Simulation summary

| crystal | space group | system | functional | remark | result |
|---|---|---|---|---|---|
| Si-H bond of Si(SiH3)(OH)2-H, a cluster model of Si, cleaved in water by HF with H3O⁺ | - | with 3 extra water molecules treated explicitly, 1 mol L⁻¹ preassembled etchant, via an associative pathway | ωB97M-V/SMD//B3LYP-D4 | this method missed its lab check | free energy of activation ΔG_act (25 °C, max. rise from reactants or any prior minimum) 67.5 kJ/mol; log10 of the Eyring rate constant per bond (s⁻¹) at 25 °C and 1 M preassociated etchant 1.0 |
| clean GaAs(111)A-2×2 | - | reaction Ga(CH3)3(g) → Ga(CH3)2* + CH3* (dissociative adsorption; Ga(CH3)2 goes to the As atom and CH3 to the Ga atom) at two bonded surface atoms (bare Ga and bare As), 1.66 nm² cell | r2SCAN+rVV10 | - | bond distance of the new Ga-As bond in the product state 2.52 Å; bond distance of the new C-Ga bond in the product state 1.98 Å |
| gaseous GaF3(SMe2) | - | name: (dimethyl sulfide)trifluorogallium | G0W0@ωB97X-D3(BJ)//ωB97X-D3(BJ) | not checked against measurements | binding energy of the occupied level numbered 8 from the HOMO, degenerate sets counted once 14.9 eV; binding energy of the occupied level numbered 9 from the HOMO, degenerate sets counted once 15.8 eV; binding energy of the occupied level numbered 10 from the HOMO, degenerate sets counted once 16.2 eV; binding energy of the occupied level numbered 11 from the HOMO, degenerate sets counted once 16.4 eV; binding energy of the occupied level numbered 12 from the HOMO, degenerate sets counted once 16.8 eV; binding energy of the occupied level numbered 13 from the HOMO, degenerate sets counted once 17.3 eV |
| ferroelectric Pca2_1 HfO2(001) film sandwiched between W(110) electrodes under short-circuit conditions | - | 8 cation planes thick, bcc W strained to fit the film, abrupt single-domain model, polarization counted from cubic fluorite, with 1/2 H added for each outermost cation at its top interface, polarized away from the top interface, planes counted from the interface that the polarization points away from | r2SCAN+rVV10 | not checked against measurements | PDOS of cation plane 1 at the Fermi level 0.091 per eV per cation; PDOS of cation plane 2 at the Fermi level 0.0054 per eV per cation; PDOS of cation plane 3 at the Fermi level 0.00019 per eV per cation; PDOS of cation plane 4 at the Fermi level 1.7e-05 per eV per cation; PDOS of cation plane 5 at the Fermi level 5e-05 per eV per cation; PDOS of cation plane 6 at the Fermi level 0.00066 per eV per cation |
| Ta2N | P-31m | Br migration by the interstitial mechanism | r²SCAN | not checked against measurements; the lowest interstitial has a host atom off its site, which may take a high barrier to reach; in the undisturbed crystal it would dissolve less, bind to vacancies more strongly and perhaps move faster; the small cell strains the interstitial, raising its energy; the small cell strains the saddle, raising its energy; reaching this path from the most stable site may cost more | activation energy for migration in the (001) plane neglecting zero-point energy 0.65 eV; ZPE-corrected diffusion barrier in the (001) plane 0.64 eV |
| Si-C bond-breaking step in wet etching of low-k OSG (modeled by the Si(OH)3-CH3 cluster) by aqueous F⁻ | - | extra explicit waters: 4, etchant: 1 M, mechanism: associative | DLPNO-CCSD(T)/CBS//B3LYP-D4 plus ωB97M-V/SMD solvation | this method missed its lab check; the change with temperature is unreliable | decadic logarithm of the Eyring–Polanyi rate per bond in s⁻¹ at 80 °C with etchant at 1 mol dm⁻³ -12.7 |
| amorphous oxide of Ga and Zn in the atomic ratio 2:1 | - | O atom (bonded to 2 Ga and 1 Zn; 3.77 Å from the defect) at an O vacancy with one H 2.8 Å away (charge -1; as H on metal; the missing O was bonded to 2 Ga and 1 Zn; the metals nearest to the vacant site are Ga at 1.5 Å, Ga at 1.5 Å, Zn at 2.6 Å, Ga at 3.5 Å and Zn at 3.5 Å) | r²SCAN | such values missed their lab check; a learned potential made the glass; metals trap two of the electrons | ¹⁷O quadrupole coupling C_Q (eQV_zz/h) 5.19 MHz; quadrupolar asymmetry 0.33 |
| In-Ga-Zn oxide (amorphous, 1:4:1 metal atomic ratio) | - | O atom (of a hydroxyl; neighbours Ga at 2.02 Å (which has 5 O), Zn at 2.04 Å (3 O), In at 2.29 Å (6 O); H at 0.974 Å; 0.97 Å from the defect) at interstitial H (charge -1; as a hydroxyl; nearest metals Zn at 2.3 Å, Ga at 2.3 Å, In at 2.5 Å, Ga at 2.8 Å and Ga at 3.0 Å) | r2SCAN ΔSCF | a learned potential made the glass; metals trap two of the electrons, and in HSE06 such forms are almost never as stable as charge +1; without the cell's charged background, about 0.2 eV higher per unit of positive charge | O 1s XPS binding energy shift vs. the mean over O atoms in the defect-free film 1.33 eV |
| amorphous oxide of Ga and Zn in the atomic ratio 1:1 | - | Zn atom (bonded to 4 O; 3.42 Å from the defect) at interstitial H (charge -1; as H on metal; nearest metals Zn at 1.7 Å, Ga at 1.8 Å, Zn at 3.1 Å, Zn at 3.2 Å and Ga at 3.2 Å) | HSE06 on r2SCAN geometries | such values missed their lab check; a learned potential made the glass; usually not the lowest form at this charge | zinc-67 quadrupolar coupling C_Q 24.0 MHz |
| the reaction CH3OH* + F* → CH3O* + HF* on Rh(111) precovered with 9.9 F per nm² | - | 1.01 nm² cell | r2SCAN+rVV10//rev-vdW-DF2 | the same calculation in rev-vdW-DF2 missed its lab check on clean surfaces' barriers; the slab's lower magnetic state isn't used; it binds differently on the clean surface | E_TS(covered) − E_TS(clean), both relative to the gas phase 0.50 eV |
| IrAl3 | P6_3/mmc, #194 | cleavage on the (0001) plane, Na3As-type, cut at an interlayer spacing of 1.24 Å, symmetric Al termination | r2SCAN+rVV10 on r2SCAN geometries | not checked against measurements; r2SCAN probably overstates the clean faces' magnetism | unrelaxed work of separation (both surfaces combined) 3.60 J m-2; ideal cleavage strength (rigid separation, estimated at the opening where the r2SCAN stress peaks) 24.8 GPa |
| zirconium(IV) silicate | I4_1/amd, #141 | O vacancy paired with Al on the Si site (V_O–Al_Si), charge 0, spin 1/2, about Cs symmetry, nucleus: O with 1 Al at 1.72 Å and 2 Zr at 2.05 to 2.22 Å, 1.72 Å from the atom with the most spin, mean of 2 alike | HSE06 | - | p-orbital spin population in the atom's PAW sphere 0.016 electrons |
| IGZO | R3m, #160 | Au on the In site (Au_In), ordered model, q = +2, n_def = 1×10²⁰ cm⁻³, T = 300 K, BTE-RTA without phonon-carrier scattering | r2SCAN + T-matrix and Boltzmann transport | this method missed its lab check on dopants that give free carriers; the defect's scattering is probably a little low; the change in the bonds probably reaches beyond the atoms calculated; the real, disordered material conducts heat much less well | phonon MFP at 50% thermal conductivity accumulation 210 nm |
| gaseous Cr(CO)5(OH2) | - | name: aquapentacarbonylchromium | PBE0-D3(BJ)//ωB97X-D3(BJ) | not checked against measurements; the double hybrid and the other functionals disagree | vertical IE 7.66 eV; adiabatic ionisation potential (AIP) 7.29 eV; vertical electron affinity EA_v 0.91 eV |
| clean (100) surface of TiN | - | one impact of a neutral 15 eV Ar atom, incident perpendicular to a 0 K slab, targeted 0.1 Å from the middle of the widest opening between the top atoms, undeflected path passing 1.40 Å from one top N atom and 1.58 Å from another, depths positive below and negative above the uppermost host atom | r2SCAN molecular dynamics | one trajectory, not a mean | rise in potential energy 1.3 fs into the simulation -0.03 eV; rise in potential energy 8.9 fs into the simulation -0.03 eV; rise in potential energy 16.6 fs into the simulation 0.23 eV; rise in potential energy 24.4 fs into the simulation 1.85 eV; rise in potential energy 33.4 fs into the simulation 6.91 eV; rise in potential energy 38.3 fs into the simulation 9.39 eV |
| potassium tantalum oxide | Pm-3m, #221 | cubic perovskite, [110] uniaxial-stress tensile loading, transverse and shear stresses relaxed | r²SCAN | run without spin, though a magnetic state lies lower at the highest stress; past the first instability in r2SCAN | volume strain ε_V in tension at ε = 45% 33.8 % |